Simulation summary

Calculations on the gas-phase dissociation AcOEt⁺ → OEt⁺ (rearranged) + CH3CO (parent molecule: ethyl acetate) with ωB97M-V//ωB97X-D3(BJ) (remark: not checked against measurements) yield a dissociation energy at 0 K of 0.56 eV.

With ωB97M-V//ωB97X-D3(BJ), we obtain for the gas-phase dissociation nPr⁺ (rearranged) → C3H6⁺ + H (parent molecule: propyl radical) (remark: not checked against measurements) a dissociation energy at 0 K of 3.74 eV.

With ωB97M-V//ωB97X-D3(BJ), we obtain for the gas-phase dissociation Ir(MeCp)⁻ → Ir⁻ + MeCp (remark: not checked against measurements) a dissociation energy at 0 K of 2.50 eV.

Calculations on the gas-phase dissociation BMe2(StBu)⁻ → BMe(StBu) + CH3⁻ with ωB97M-V//ωB97X-D3(BJ) (remark: not checked against measurements; the ion is at best metastable) yield a dissociation energy at 0 K of 3.57 eV.

Calculations on bond cleavage in isolated Ti(SH)₄⁻ giving Ti(SH)₃⁻ + SH with ωB97M-V//ωB97X-D3(BJ) (remark: not checked against measurements; unsure, as CCSD(T) disagrees) yield a dissociation energy at 0 K of 3.57 eV.

Calculations on the gas-phase dissociation AlMe2(StBu)⁻ → AlMe2⁻ + StBu with ωB97M-V//ωB97X-D3(BJ) (remark: not checked against measurements) yield a dissociation energy at 0 K of 3.18 eV.

Calculations on the gas-phase dissociation BiI3⁻ → BiI2 + I⁻ with ωB97M-V//ωB97X-D3(BJ) (remark: not checked against measurements) yield a dissociation energy at 0 K of 1.46 eV.

With ωB97M-V//ωB97X-D3(BJ), we obtain for SbBr⁻ formation by gas-phase elimination of atomic Br from SbBr₂⁻ (remark: not checked against measurements; a ground state's spin is unsure) a dissociation energy at 0 K of 2.93 eV.

With ωB97M-V//ωB97X-D3(BJ), we obtain for the gas-phase dissociation RuCl3Br⁻ → RuCl2Br + Cl⁻ (remark: not checked against measurements) a dissociation energy at 0 K of 2.99 eV.

With ωB97M-V//ωB97X-D3(BJ), we obtain for the gas-phase dissociation Ir(CO)(CNMe)⁺ → Ir(CNMe)⁺ + CO (CNMe: methyl isocyanide) (remark: not checked against measurements; a ground state's spin is unsure; the ion may have a lower form) a dissociation energy at 0 K of 1.86 eV.

With ωB97M-V//ωB97X-D3(BJ), we obtain for the gas-phase dissociation TaF(OH)⁻ → Ta(OH)⁻ + F (remark: not checked against measurements; a ground state's spin is unsure) a dissociation energy at 0 K of 7.24 eV.

With ωB97M-V//ωB97X-D3(BJ), we obtain for MoO⁻ → O⁻ + Mo (gas phase) (remark: not checked against measurements; a ground state's spin is unsure) a dissociation energy at 0 K of 4.88 eV.

With ωB97M-V//ωB97X-D3(BJ), we obtain for the gas-phase dissociation C6H5Br⁻ → Ph + Br⁻ (parent molecule: bromobenzene) (remark: not checked against measurements) a dissociation energy at 0 K of 0.28 eV.

With ωB97M-V//ωB97X-D3(BJ), we obtain for the gas-phase dissociation CH2OMe⁺ → CH3OCH⁺ + H (parent molecule: methoxymethyl radical) (remark: not checked against measurements) a dissociation energy at 0 K of 4.70 eV.

Calculations on PtO⁻ formation by gas-phase elimination of atomic Cl from PtOCl⁻ with ωB97M-V//ωB97X-D3(BJ) (remark: not checked against measurements) yield a dissociation energy at 0 K of 4.80 eV.

Calculations on the gas-phase dissociation AlH3(OH2)⁻ (in loosely held pieces) → AlH2(OH2)⁻ (as loosely held pieces) + H with ωB97M-V//ωB97X-D3(BJ) (remark: not checked against measurements; the ion is at best metastable; a dipole-bound anion wouldn't show in this basis) yield a dissociation energy at 0 K of 2.68 eV.

With ωB97M-V//ωB97X-D3(BJ), we obtain for the gas-phase dissociation AlH(NMe2)2⁺ → Al(NMe2)2⁺ + H (remark: not checked against measurements) a dissociation energy at 0 K of 2.23 eV.

With ωB97M-V//ωB97X-D3(BJ), we obtain for the gas-phase dissociation TiCp2Cl2⁺ → TiCp2Cl⁺ + Cl (remark: not checked against measurements) a dissociation energy at 0 K of 1.62 eV.

With ωB97M-V//ωB97X-D3(BJ), we obtain for MoCl₃⁻ formation by gas-phase elimination of atomic I from MoCl₃I⁻ (remark: not checked against measurements) a dissociation energy at 0 K of 2.42 eV.

With ωB97M-V//ωB97X-D3(BJ), we obtain for the gas-phase dissociation GeH2I⁻ → GeH2 + I⁻ (remark: not checked against measurements) a dissociation energy at 0 K of 1.32 eV.

Calculations on the fragmentation of gas-phase P(CF₃)₃⁺ to CF₃⁺ and neutral P(CF₃)₂ with ωB97M-V//ωB97X-D3(BJ) (remark: not checked against measurements) yield a dissociation energy at 0 K of 1.22 eV.

With ωB97M-V//ωB97X-D3(BJ), we obtain for the gas-phase dissociation MoCl(OMe)⁻ → MoCl⁻ + OCH3 (remark: not checked against measurements; a ground state's spin is unsure) a dissociation energy at 0 K of 3.79 eV.

Calculations on the TeBr₃⁺ + Br dissociation pathway of isolated TeBr₄⁺ with ωB97M-V//ωB97X-D3(BJ) (remark: not checked against measurements) yield a dissociation energy at 0 K of 0.06 eV.

Calculations on the gas-phase dissociation CuCp(PH3)⁺ → Cu(PH3) + Cp⁺ with ωB97M-V//ωB97X-D3(BJ) (remark: not checked against measurements) yield a dissociation energy at 0 K of 4.75 eV.